Computed values

| compound | case | method | remark | core-level Ir 4f7/2 binding energy (from the Fermi level, calibrated to one measured line) [eV] | core-level Ir 4f7/2 binding-energy shift (relative to the substrate's own line) [eV] | initial-state part of the Ir 4f7/2 shift (relative to the substrate's own line) [eV] | final-state (screening) part of the Ir 4f7/2 shift (relative to the substrate's own line) [eV] |
|---|---|---|---|---|---|---|---|
| bare Ir(111) | surface Ir atom (bonded to 9 Ir, and to C of the adsorbate; 0.1 Å above the adsorbate-free surface's top heavy atom) beside intact adsorbed hexafluoroacetylacetone (enol), coverage 0.98 per nm² | r²SCAN ΔSCF on r²SCAN+rVV10 geometries | its lab check passed, but had no case like this | 60.44 | -0.37 | -0.50 | 0.13 |